Simulation summary

Task: estimate the revPBE result for the L12 LiAu3 (111) surface (9.2 Å thick) (remark: doubtful: it includes the strain energy of another functional's geometry).
Answer: E_surf 0.51 J m-2

Task: estimate the GGA-PBEsol result for the (110) face of scandium tantalum gallium arsenide ScTaGa2As2 (F222) (6.6 Å thick).
Answer: E_surf 1.30 J m-2